{"formula": "NbTi4CN4", "sg": "R-3m", "case": "neutral Ti monovacancy (next to 3 C and 3 N), supercell size: 40 atoms, reference: pure elements", "xc": "r2SCAN meta-GGA", "defect formation energy [eV]": 5.30}
{"formula": "Sn2PdPt3La2", "sg": "P3m1", "case": "neutral Pd monovacancy, supercell size: 32 atoms, reference: pure elements", "xc": "HSE06 hybrid DFT", "remark": "doubtful: it includes the strain energy of another functional's geometry", "defect formation energy [eV]": 1.28}
{"formula": "Y4PtSe2S", "sg": "P2/m", "case": "neutral S vacancy, 32-atom cell, from the pure elements", "xc": "DFT (PBEsol)", "defect formation energy [eV]": 4.63}
{"formula": "Zn7HgS4Te4", "sg": "P3m1", "case": "neutral S monovacancy (site 4 of 4), supercell size: 48 atoms, reference: pure elements", "xc": "r2SCAN+D3(BJ)-ATM", "defect formation energy [eV]": 4.06}